First-principles data

When HfTiZr2O8 (I-42m, #121) ((110)-plane biaxial strain: +1.5%) is calculated with PBE (remark: without LO-TO splitting), the highest zone-center phonon frequency is 727 cm⁻¹.
We ran PBEsol on Sc3InAlN5 (I4mm, #107) and found that its lattice constant a is 3.150 Å, its lattice constant c is 22.23 Å, its density is 5.219 g/cm³ and its mean distance to the nearest neighbour is 2.130 Å.